Simulation summary

With DFT-HSE06, we obtain for an O vacancy with 2 N in place of 2 O beside it near the interface of orthorhombic Hf0.5Zr0.5O2(100) on amorphous Al2O3 (at a depth of 0.0 Å in amorphous Al2O3 from interface 1) (remark: one site in one model; a metastable level; involves a charge at which two N have bonded as N2 or its anion; the defect moves or rebonds away from this site; a nearby site is lower; a lower state of another sort isn't counted; includes a wider rearrangement of the stack; its depth differs with its charge; this method missed its lab check) a (+6/+5) charge transition level above the VBM of orthorhombic Hf0.5Zr0.5O2 of 2.65 eV.
Calculations on interstitial O near the interface of orthorhombic Hf0.5Zr0.5O2(100) on amorphous SiO2 (4.4 Å into the amorphous SiO2 from interface 1, bonded to 2 Si at charge 0, bonded to 2 Si at charge -2) with DFT-r2SCAN (remark: one site in one model; the defect moves or rebonds away from this site; not converged with the cell's size; its depth differs with its charge; the same calculation in HSE06 missed its lab check) yield a (-1/-2) charge transition level above the VBM of orthorhombic Hf0.5Zr0.5O2 of 3.77 eV.